Calculated properties

formula; system; method; remark; result
gaseous AcOnBu; name: butyl acetate; ωB97M-V//ωB97X-D3(BJ); "not checked against measurements; the ion is at best metastable"; adiabatic electron affinity EA_ad (anion fragments into a weakly bound complex) -0.24 eV
gaseous SiH(C2H4); name: (ethylene)hydridosilicon; ωB97M-V//ωB97X-D3(BJ); not checked against measurements; adiabatic electron affinity 1.74 eV
gaseous SeF; name: selenium monofluoride; B2GP-PLYP-D3(BJ)//ωB97X-D3(BJ); -; adiabatic electron affinity 2.18 eV
gaseous (CH3)2CHNCNCH(CH3)2; -; ωB97M-V//ωB97X-D3(BJ); "not checked against measurements; the ion is at best metastable"; adiabatic electron affinity -0.45 eV
gaseous ZrClBr; name: bromochlorozirconium; CCSD(T)//ωB97X-D3(BJ); "not checked against measurements; a ground state's spin is unsure"; "adiabatic electron affinity 1.62 eV; VDE of the anion 1.64 eV"
gaseous CHCl3; name: trichloromethane; r²SCAN-D4//ωB97X-D3(BJ); not checked against measurements; "adiabatic electron affinity EA_ad (anion fragments into a weakly bound complex) 1.22 eV; VDE of the anionic complex of weakly interacting fragments 3.63 eV"
gaseous SiMe2Cl; name: chlorodimethylsilicon; B2GP-PLYP-D3(BJ)//ωB97X-D3(BJ); -; adiabatic electron affinity 1.43 eV
gaseous Si(CF3)Cl; name: chloro(trifluoromethyl)silicon; ωB97M-V//ωB97X-D3(BJ); -; adiabatic electron affinity 1.65 eV
gaseous SiH2=NH; name: silanimine; PBE0-D3(BJ)//ωB97X-D3(BJ); this method's mean absolute error is over its lab check's limit; adiabatic electron affinity 0.55 eV
gaseous Ni(CO)3(NCMe); name: (acetonitrile)tricarbonylnickel; B2GP-PLYP-D3(BJ)//ωB97X-D3(BJ); "not checked against measurements; the double hybrid and the other functionals disagree; spin-contaminated"; adiabatic electron affinity EA_ad (anion fragments into a weakly bound complex) 0.12 eV
gaseous Sr(C5Me5)2; name: bis(pentamethylcyclopentadienyl)strontium; r²SCAN-D4//ωB97X-D3(BJ); "not checked against measurements; more diffuse functions might bind the anion more"; "adiabatic electron affinity 0.38 eV; VDE of the anion 0.41 eV"
gaseous Al(OH)3; name: trihydroxoaluminium; r²SCAN-D4//ωB97X-D3(BJ); "not checked against measurements; the ion is at best metastable"; "adiabatic electron affinity 0.16 eV; VDE of the anion 1.01 eV"
gaseous SiH3(iPr-amd); name: (N,N'-diisopropylacetamidinato)silane; PBE0-D3(BJ)//ωB97X-D3(BJ); "not checked against measurements; the ion is at best metastable; a dipole-bound anion wouldn't show in this basis"; adiabatic electron affinity -0.62 eV
gaseous WCl4(C2H4); name: tetrachloro(ethylene)tungsten; ωB97M-V//ωB97X-D3(BJ); "not checked against measurements; a ground state's spin is unsure"; adiabatic electron affinity 3.37 eV
gaseous SH; name: sulfanyl radical; ωB97M-V//ωB97X-D3(BJ); -; adiabatic electron affinity 2.27 eV
gaseous SnH2(NMe2)2; name: bis(dimethylamido)dihydridotin; B2GP-PLYP-D3(BJ)//ωB97X-D3(BJ); "not checked against measurements; the ion is at best metastable"; "adiabatic electron affinity -0.06 eV; VDE of the anion 1.24 eV"
gaseous H9Si5 (SMILES [SiH]1[SiH2][SiH2][SiH2][SiH2]1); -; ωB97M-V//ωB97X-D3(BJ); not checked against measurements; adiabatic electron affinity 2.47 eV
gaseous CNMe; name: methyl isocyanide; PBE0-D3(BJ)//ωB97X-D3(BJ); "not checked against measurements; the ion is at best metastable; a dipole-bound anion wouldn't show in this basis"; adiabatic electron affinity EA_ad (anion fragments into a weakly bound complex) -0.32 eV
gaseous CoF2(NH2); name: amidodifluorocobalt; B2GP-PLYP-D3(BJ)//ωB97X-D3(BJ); "not checked against measurements; a structure keeps a stray imaginary mode"; adiabatic electron affinity 3.00 eV
gaseous Fe(C4H6)(CO); name: (butadiene)(carbonyl)iron; ωB97M-V//ωB97X-D3(BJ); "not checked against measurements; the double hybrid and the other functionals disagree; spin-contaminated"; adiabatic electron affinity 0.77 eV
gaseous Si(iPr)F3; name: trifluoro(isopropyl)silane; B2GP-PLYP-D3(BJ)//ωB97X-D3(BJ); "the ion is at best metastable; a dipole-bound anion wouldn't show in this basis"; adiabatic electron affinity -0.94 eV
gaseous Ta(NtBu)H2; name: (tert-butylimido)dihydridotantalum; ωB97M-V//ωB97X-D3(BJ); "not checked against measurements; a ground state's spin is unsure"; "adiabatic electron affinity 0.88 eV; VDE of the anion 1.16 eV"
gaseous TeOCl; name: chlorooxotellurium; PBE0-D3(BJ)//ωB97X-D3(BJ); "this method's mean absolute error is over its lab check's limit; a ground state's spin is unsure"; adiabatic electron affinity 2.12 eV
gaseous AsCl(NCO); name: chloro(isocyanato)arsenic; ωB97M-V//ωB97X-D3(BJ); not checked against measurements; adiabatic electron affinity 1.83 eV
gaseous Sc(vinyl)2; name: divinylscandium; ωB97M-V//ωB97X-D3(BJ); not checked against measurements; adiabatic EA with rearrangement of the anion 0.48 eV
gaseous Hf(GeH3)Cl2; name: dichloro(germyl)hafnium; ωB97M-V//ωB97X-D3(BJ); "not checked against measurements; a ground state's spin is unsure; spin-contaminated"; adiabatic electron affinity 1.42 eV
gaseous ZnMe(tBu); name: (tert-butyl)(methyl)zinc; PBE0-D3(BJ)//ωB97X-D3(BJ); "not checked against measurements; more diffuse functions might bind the anion more; the ion is at best metastable"; "adiabatic electron affinity -0.31 eV; VDE of the anion 0.26 eV"
gaseous Y(SH); name: (sulfanyl)yttrium; B2GP-PLYP-D3(BJ)//ωB97X-D3(BJ); "not checked against measurements; spin-contaminated"; "adiabatic electron affinity 0.41 eV; VDE of the anion 0.43 eV"
gaseous Si(NHMe); name: (methylamido)silicon; ωB97M-V//ωB97X-D3(BJ); "not checked against measurements; a ground state's spin is unsure; the ion is at best metastable"; "adiabatic electron affinity -0.04 eV; VDE of the anion 0.21 eV"
gaseous SnH3Et; name: ethyltrihydridotin; PBE0-D3(BJ)//ωB97X-D3(BJ); "not checked against measurements; the ion is at best metastable"; "adiabatic electron affinity -0.51 eV; VDE of the anion 0.90 eV"
gaseous Mg(EtCp)2; name: bis(ethylcyclopentadienyl)magnesium; ωB97M-V//ωB97X-D3(BJ); "not checked against measurements; the ion is at best metastable"; "adiabatic electron affinity -0.40 eV; VDE of the anion 0.79 eV"
gaseous TaO(OMe)3; name: trimethoxooxotantalum; r²SCAN-D4//ωB97X-D3(BJ); "not checked against measurements; the ion is at best metastable"; "adiabatic electron affinity -0.22 eV; VDE of the anion 1.33 eV"